GeSi$_{3}$ [P$\bar{4}$m2], germanium-site indium, alloy with an ordered atomic arrangement by r2SCAN meta-GGA (remark: may be far off, from a poor partition) -> Bader charge of the In atom in charge state 0 0.29 e, Bader charge of the In atom in charge state -1 0.26 e
3C-carborundum, carbon-site iodine, [defect] = 1×10²⁰ cm⁻³, q = +3, ignoring scattering from mobile carriers by r2SCAN + T-matrix and Boltzmann transport (remark: this method missed its lab check on dopants that give free carriers; the defect's scattering is probably a little low; may not be converged in the phonon mesh) -> lattice thermal conductivity κ$_{L}$ at room temperature including only the force-constant perturbation of the defect 297 W m-1 K-1
CH$_{3}$CH* + O* -> CH$_{3}$C* + OH* on Mo (110) by harmonic transition-state theory on optB88-vdW//rev-vdW-DF2 (remark: the same calculation in rev-vdW-DF2 missed its lab check on barriers) -> log10 of the site-normalized forward rate constant in s⁻¹ at unit coverages, 200 °C 1.7, log10 of the site-normalized forward rate constant in s⁻¹ at unit coverages, 300 °C 3.7, log10 of the site-normalized forward rate constant in s⁻¹ at unit coverages, 400 °C 5.1, common logarithm of the rate constant of the back reaction in s⁻¹ per site, at 300 °C and unit coverages 6.1
NiI$_{2}$ on the Si-terminated (111) surface of NiSi$_{2}$ by r2SCAN+rVV10//rev-vdW-DF2 (remark: the same calculation in rev-vdW-DF2 missed its lab check on binding energies) -> adsorption Gibbs free energy ΔG$_{ads}$(T, p) at T = 200 °C and p = 10 Pa, harmonic approximation -1.95 eV, adsorption Gibbs free energy ΔG$_{ads}$(T, p) at T = 300 °C and p = 10 Pa, harmonic approximation -1.68 eV, adsorption Gibbs free energy ΔG$_{ads}$(T, p) at T = 400 °C and p = 10 Pa, harmonic approximation -1.41 eV
amorphous SiO$_{2}$ with 4.1 OH/nm², reaction O-H* + Mo(NtBu)2(NMe2)2 → O-Mo(NtBu)2(NMe2)* + HNMe2 (Mo(NtBu)2(NMe2)2 = bis(tert-butylimido)bis(dimethylamido)molybdenum) at a full inhibitor layer of bis(dimethylamino)dimethylsilane (bound by SiMe2(NMe2)2 + H* → SiC4H12N* + C2H7N; 2.1 per nm²), at a gas pressure of 10 Pa, in a 1.45 nm² simulation cell by transition-state theory on optB88-vdW//r2SCAN+rVV10 (remark: not checked against measurements; from a constrained structure, not a true saddle; one patch of a glass that a learned potential made; the slab has a lower form; with estimated vibrations) -> E$_{a}$(from adsorbed state, 250 °C) in the Arrhenius rate law 0.94 eV, log k (base 10, k in s⁻¹) for the surface reaction from the adsorbed state at 250 °C -1.2, log10(k$_{rev}$/s⁻¹) at 250 °C 8.2, log10 of the reaction probability per impingement at T = 250 °C -11.0
gas-phase dissociative electron attachment e⁻ + SnMe3(OMe) → SnMe3⁻ + OCH3 by PBE0-D3(BJ)//ωB97X-D3(BJ) (remark: not checked against measurements) -> thermodynamic threshold energy at 0 K 1.83 eV
interstitial F in amorphous In-Ga oxide (In:Ga = 1:1), at a site where it rests at charge -1 as a fluoride ion, with F bonded to Ga at 1.97 Å, In at 2.24 Å, Fermi level at the conduction band minimum, against ½F2 by DD-PBE0 (remark: a learned potential made the glass; not checked against measurements; one site in one model) -> charged-state formation energy (q = -1) -3.58 eV
InGaZnO4 [P2/m], N on O's site next to a vacancy of O, with its cations ordered, on the O site with 2 Ga + 2 Zn neighbours at a mean 1.99 Å and the O site with 2 Ga + 2 Zn neighbours at a mean 1.99 Å, net spin 1 μB at charge +2 and 0 μB at charge +1, in a metastable form at charge +2 by HSE06 hybrid DFT (remark: the pair isn't bound at some charges) -> mass-weighted atomic displacement between the relaxed +2 and +1 charge states 2.59 amu^½ Å, maximum ionic displacement between the +2 and +1 charge states 0.15 angstrom